First-principles data

- wurtzite-structure (B4) CoO(0001) with 5.7 bridging OH per nm², standing in for the native oxide of cobalt, reaction [C6H6N]* + Hf(NMe2)4 → NMe2* + [C6H6N]Hf(NMe2)3 (Hf(NMe2)4 = tetrakis(dimethylamido)hafnium) at a full inhibitor layer of aniline (bound by aniline + OH* → C6H6N* + H2O; 3.6 per nm²), less one molecule per cell,, supercell area 1.40 nm², p_gas = 10 Pa: transition-state theory on optB88-vdW//r2SCAN+rVV10 (remark: not checked against measurements; a higher saddle may lie on the way; from a constrained structure, not a true saddle; in the adsorbed product the ligand only bridges to the surface; the products lie above the transition state; the top may be a constrained point on the way into the layer; this method nearly closes the oxide's gap; with estimated vibrations) log10 of the rate constant of the reverse reaction in s⁻¹ at 250 °C 9.1
- bare W(110), reaction Hf(NEtMe)4 → C12H31HfN4* + H* (by C-H scission; Hf(NEtMe)4 = tetrakis(ethylmethylamido)hafnium) at a full inhibitor layer of bis(dimethylamino)dimethylsilane (bound by SiMe2(NMe2)2 → SiC4H12N* + C2H6N*; 1.3 per nm²), 1.48 nm² cell, gas at 10 Pa: transition-state theory on optB88-vdW//r2SCAN+rVV10 (remark: not checked against measurements; a product has no bond to the surface, and might desorb; an unconfirmed saddle; with estimated vibrations) log10 of the rate constant of the reverse reaction in s⁻¹ at 250 °C 4.1
- bare TiN(100), reaction [C2H5O]* + Hf(NMe2)4 → NMe2* + [C2H5O]Hf(NMe2)3 (Hf(NMe2)4 = tetrakis(dimethylamido)hafnium) at a full inhibitor layer of ethanol (bound by EtOH → C2H5O* + ½ H2; 6.7 per nm²), less one molecule per cell,, 1.78 nm² cell, gas at 10 Pa: transition-state theory on optB88-vdW//r2SCAN+rVV10 (remark: not checked against measurements; other bonds change too; with estimated vibrations) log10 of the rate constant of the reverse reaction in s⁻¹ at 250 °C -8.5
- hydroxylated monoclinic ZrO2(-111) facet bearing 4.5 bridging OH groups per square nanometer, reaction O-H* + HfCpCl3 → O-HfCl3* + CpH (HfCpCl3 = trichloro(cyclopentadienyl)hafnium), supercell area 1.33 nm², p_gas = 10 Pa: transition-state theory on rev-vdW-DF2//r2SCAN+rVV10 (remark: this method missed its lab check on sticking probabilities; a higher saddle may lie on the way) log10 of the rate constant of the reverse reaction in s⁻¹ at 250 °C 9.7, log10 γ (γ = reaction probability per collision) at 250 °C 0.0
- bare Ru(0001), reaction Ru(cymene)(chd) → Ru(cymene)* + chd* (Ru(cymene)(chd) = (1,3-cyclohexadiene)(p-cymene)ruthenium), 1.01 nm² cell, gas at 10 Pa: transition-state theory on r2SCAN+rVV10 (remark: this method missed its lab check on sticking probabilities; a higher saddle may lie on the way; crowded by its periodic images) log10 of the rate constant of the reverse reaction in s⁻¹ at 250 °C -0.4, log10 γ (γ = reaction probability per collision) at 250 °C 0.0
- amorphous HfO2 with 6.7 OH per nm², reaction O-H* + HfCp(NMe2)3 → O-Hf(C5H5)(NMe2)2* + HNMe2 (HfCp(NMe2)3 = (cyclopentadienyl)tris(dimethylamido)hafnium) at a full inhibitor layer of aniline (bound by aniline + OH* → C6H6N* + H2O; 4.2 per nm²), 1.19 nm² cell, gas at 10 Pa: transition-state theory on r2SCAN+rVV10 (remark: not checked against measurements; a spectator ligand has slipped on or left its metal; a surface atom is drawn up, over an unknown barrier; an unconfirmed saddle; one patch of a glass that a learned potential made; with estimated vibrations) log10 of the rate constant of the reverse reaction in s⁻¹ at 250 °C 8.2
- amorphous Al2O3 with 7.2 OH per nm², reaction O-H* + GeCl4 → O-GeCl3* + HCl, 1.11 nm² cell, gas at 10 Pa: transition-state theory on rev-vdW-DF2//r2SCAN+rVV10 (remark: this method missed its lab check on sticking probabilities; one patch of a glass that a learned potential made; the slab has a lower form) log10 of the rate constant of the reverse reaction in s⁻¹ at 250 °C 9.2, log10 γ (γ = reaction probability per collision) at 250 °C -0.5
- Cu (111), bare, reaction [C5H7O2]* + HfCp2Cl2 → Cl* + [C5H7O2]Hf(C5H5)2Cl* (HfCp2Cl2 = dichlorobis(cyclopentadienyl)hafnium) at a full inhibitor layer of acetylacetone (enol) (bound by Hacac → C5H7O2* + ½ H2; 2.7 per nm²), supercell area 1.48 nm², p_gas = 10 Pa: transition-state theory on optB88-vdW//r2SCAN+rVV10 (remark: not checked against measurements; a higher saddle may lie on the way; a product has no bond to the surface, and might desorb; an unconfirmed saddle; with estimated vibrations) log10 of the rate constant of the reverse reaction in s⁻¹ at 250 °C -1.9
- Mo(110) surface covered by half a monolayer of oxygen on triply coordinated sites in a (2×1) pattern, reaction Ru(dmbd)(CO)3 → Ru(dmbd)(CO)2* + CO* (Ru(dmbd)(CO)3 = tricarbonyl(2,3-dimethylbutadiene)ruthenium), supercell area 1.12 nm², p_gas = 10 Pa: transition-state theory on optB88-vdW//r2SCAN+rVV10 (remark: r2SCAN+rVV10 missed its lab check on sticking probabilities; the product is barely a minimum) log10 of the rate constant of the reverse reaction in s⁻¹ at 250 °C 12.5
- methylated amorphous SiO2 (a model of SiOCH), with 2.8 Si-CH3 and 1.4 OH per nm², carrying the product of O-H* + RuCpEt(CO)2 → O-RuEt(CO)2* + CpH, reaction RuEt(CO)2* + H2 → RuH(CO)2* + C2H6, supercell area 1.45 nm², p_gas = 10 Pa: transition-state theory on ωB97M-V//r2SCAN+rVV10 (remark: not checked against measurements; one patch of a glass that a learned potential made; the slab may have a lower form) log10 of the rate constant of the reverse reaction in s⁻¹ at 250 °C 3.9, log10[k_des(product) (s⁻¹)] at 250 °C 12.7, log10 γ (γ = reaction probability per collision) at 250 °C -1.6
- bare WC(0001), ending in W, reaction Ru(EtCp)2 → C14H17Ru* + H* (by C-H scission; Ru(EtCp)2 = bis(ethylcyclopentadienyl)ruthenium) at a full inhibitor layer of aniline (bound by aniline → C6H6N* + ½ H2; 3.4 per nm²), 0.88 nm² cell, gas at 10 Pa: transition-state theory on rev-vdW-DF2//r2SCAN+rVV10 (remark: not checked against measurements; an unconfirmed saddle; other bonds change too; with estimated vibrations) log10 of the rate constant of the reverse reaction in s⁻¹ at 250 °C 8.0, log10 γ (γ = reaction probability per collision) at 250 °C -9.6
- amorphous Ta2O5 film surface with an areal OH density of 4.7/nm², reaction O-H* + Ru(chd)(CO)3 → O-Ru(CO)3(chd·H)* (Ru(chd)(CO)3 = tricarbonyl(1,3-cyclohexadiene)ruthenium), supercell area 1.27 nm², p_gas = 10 Pa: transition-state theory on HSE06-D3(BJ)//r2SCAN+rVV10 (remark: r2SCAN+rVV10 missed its lab check on sticking probabilities; one patch of a glass that a learned potential made; other bonds change too; the slab has a lower form; with estimated vibrations) log10 of the rate constant of the reverse reaction in s⁻¹ at 250 °C 4.1